At the r2SCAN level, CdMgO2 [Pna2_1, #33] shows a calculated electronic band gap of 1.89 eV.
According to r2SCAN, La2NiSi [Amm2, #38] has a shear elastic modulus of 18 GPa and a Young's modulus E of 49 GPa.
At the r2SCAN level, Er2IrNa3S6 [C2/m, #12] shows a bulk modulus B of 55 GPa.
According to HSE06, Bi4Po7Sn [P-3m1, #164] has a calculated smallest direct gap of 0.08 eV.